r2SCAN+rVV10 run on tetragonal (P4mm) PbTiO3(001) sandwiched between short-circuited Pt(001) electrodes, 17 cation planes thick, ending in TiO2, fcc Pt strained to fit the film, abrupt single-domain model, with Sn in place of all the outermost cations at its top interface, polarized away from the top interface, planes counted from the interface that the polarization points away from (remark: not checked against measurements) finished: mean cation Bader charge in cation plane 7 = 2.29 e, mean cation Bader charge in cation plane 8 = 1.43 e, mean cation Bader charge in cation plane 9 = 2.29 e, mean cation Bader charge in cation plane 10 = 1.43 e, mean cation Bader charge in cation plane 11 = 2.29 e, mean cation Bader charge in cation plane 12 = 1.43 e